Task: estimate the r²SCAN result for rhombohedral Mn2TiWO6 (space group R3).
Answer: formation energy -2.33 eV/atom